DFT results

crystal & symmetry & case & theory & result \\
\hline
SrMg2Cu9 & P63/mmc & (10-11) surface & r2SCAN & surface energy 1.23 J/m2 \\
SrAg₂In₃ & C2/m, No. 12 & - & r2SCAN & density 7.15 g/cm³; energy above competing phases 30 meV/atom; cohesive energy 2.77 eV/atom; states at Fermi level 0.33 per eV per atom \\
LaNi3B & Imma & - & r2SCAN & surface energy of the lowest termination of the easiest face at the B-rich limit 1.15 J/m² \\
(011̄2) Li₃Al₂ surface & R3̄m, No. 166 & - & r2SCAN & surface energy 0.88 J/m2 \\
NbTe₃ & Cmcm, No. 63 & - & rev-vdW-DF2 & barrier to sliding 9.84 meV/Å²; barrier to sliding, at the harder gap if there are two 9.84 meV/Å² \\
YBi₃O₆ & R3̄, No. 148 & temperature: 300 & PET-MAD, anharmonic (SCPH), static frequency at 300 K, on a structure that the potential relaxed and DFT didn't & static frequency of the lowest optical mode at Γ at 300 K by SCPH in a learned potential 43 cm⁻¹ \\
calcite-type InBO₃ & - & - & r2SCAN & net moment 0.00 μB/atom \\
(011̄8) K₂Ca(SeO₃)₂ surface & R3̄m, No. 166 & - & r2SCAN+rVV10 & surface energy 0.42 J/m2 \\
Cd₃BeO₄ & Pmn2₁, No. 31 & C at the O position (C_O) & r2SCAN, against HSE06's band edges & defect's deepest level, from the nearer band edge 0.60 eV \\
Nb12InSn3 & Pmmm & (112) surface & PBEsol & work function 3.97 eV \\
GaNbO₄ & C2/m, No. 12 & neutral O-site vacancy (V_O), μ_O at the O-rich limit & r2SCAN & defect formation energy 5.37 eV \\
Ca₈Zn₇SnO₁₆ & Cm, No. 8 & - & r2SCANh & volume 12.3 Å³/atom \\
Si3As4 & I-42m & - & r2SCAN+rVV10 & bulk modulus 64 GPa \\
Sc₃HfSi₈ & Pmm2, No. 25 & - & LDA & calculated band gap 0.00 eV \\
Na2ZnNb(PO4)3 & Cc & - & HSE06 & net moment 0.00 μB/atom \\
(110) KPt₄Si₄ surface & I422, No. 97 & slab: large & RPBE & adsorption energy of C by RPBE 4.077 eV \\
V2AlC MAX phase & P63/mmc & (10-11) surface & r2SCAN & surface energy 2.53 J/m2 \\
Nb₃W & Fm3̄m, No. 225 & - & r2SCAN+rVV10 & energy of formation -0.02 eV/atom \\
(221) PrSn₃ surface & Pm3̄m, No. 221 & - & r2SCAN+rVV10 & surface energy 0.72 J/m2 \\
CaB₂C₆ & Cccm, No. 66 & NSP calculation & r2SCAN & density 2.15 g/cm³; cohesive energy 6.90 eV/atom; states at Fermi level 0.003 per eV per atom \\
CsHgScTe₃ & Cmcm, No. 63 & - & r2SCAN & volume 36.1 Å³/atom \\
LaNi₄Sb₃O₁₂ & P1, No. 1 & - & r2SCAN+U+rVV10 & energy of formation -1.69 eV/atom \\
In₇Ga₂₄SiN₃₂ & P4̄3m, No. 215 & - & r2SCANh & net moment 0.00 μB/atom \\
Ca₃Cu₂Pb₂As₄ & P3̄m1, No. 164 & - & r2SCAN & energy of formation -0.82 eV/atom \\